First-principles data

formula	space group	case	theory	remark	calculated largest spacing between adjacent energy levels near the Fermi level [eV]	calculated electronic gap between occupied and empty levels [eV]	expt.
SnSSe	-	sheet	HSE06	-	1.737	1.737	-
K₂TaNbO₆	Fm3̄m, No. 225	neutral tantalum vacancy, supercell of 40 atoms	RPBE	doubtful: the moment doesn't fit the electron count, so bands are partly filled on this k-mesh	1.408	0.000	undoped KTa0.5Nb0.5O3 (alloy): band gap = 3.6 eV